Calculated properties

Compound & Space group & System & Functional & Remark & Result \\
\hline
FeSeS(0 0 1) surface & P2$_{1}$3 & 11.0 Å film & r2SCAN & - & CBM depth below vacuum 4.19 eV \\
monoclinic TaLaO$_{4}$ & - & substitutional Nb on the Ta site (Nb$_{Ta}$), 1 in 4 & r2SCAN+D3(BJ) & doubtful: it includes the strain energy of another functional's geometry & substitution energy E$_{sub}$ 0.77 eV \\
CaAg2S2 & P-3m1 & (11-20) surface, 10.3 Å film & PBEsol & - & ionization potential 4.73 eV \\
SrGeF6 & R-3m & (11-20) surface, 10.7 Å film & HSE06 & - & mean nearest-neighbour distance 1.904 Å; distance between the top and bottom atomic planes of the slab 9.791 Å; minimum atomic pair distance r$_{min}$ 1.777 Å \\